## cubic lithium antimonide (110) (Fm$\bar{3}$m), d$_{slab}$ = 13.9 Å
PBE results
computed band-gap energy: 1.05 eV
measured: bulk Li3Sb (β, Fm-3m): band gap = 1.25 eV

## orthorhombic CoNiGe$_{2}$ (010) (Pmn2$_{1}$), d$_{slab}$ = 10.7 Å
PBE results
density of states within about 0.2 eV of the Fermi energy: 0.836 states/eV per atom

## cubic Ta$_{3}$Ti (Fm$\bar{3}$m), neutral hydrogen at an interstitial site, supercell size: 32 atoms
r2SCAN results
remark: doubtful: the result may have an error that comes from the set-up or the analysis
density of states within about 0.4 eV of the Fermi energy: 1.425 states/eV per atom

## Ge6Si (P1), Al substituting for Ge (site 1 of 12), 1 in 24
optB88-vdW results
remark: doubtful: it includes the strain energy of another functional's geometry
substitution energy: 0.03 eV